Computed values

According to PBEsol on HSE06 geometries, Ge on Al's site next to interstitial N in wurtzite AlN [P63mc] (charge -1, spin 1/2, about Cs symmetry, nucleus: Ge with 4 N at 1.79 to 2.03 Å, part of the defect and with the most spin) (remark: this charge is never the stable one; the isotropic part lacks core polarization) has an isotropic hyperfine coupling A_iso of the ⁷³Ge nucleus of -378 MHz and a b(⁷³Ge) (hyperfine tensor with A∥ = a + 2b) of -11.4 MHz.